First-principles data

[r2SCAN+D3(BJ)] CaAg2SiSe4 (I222): hole effective mass (harmonic mean over directions) = 0.319 m₀
[DFT-HSE06] Ti3In2 (R-3m), (0001) surface, 4.9 Å film: DOS within ~0.2 eV of E_F = 0.553 states/eV per atom, spin polarization around the Fermi energy = 58.39 %, maximum local spin moment = 1.381 μ_B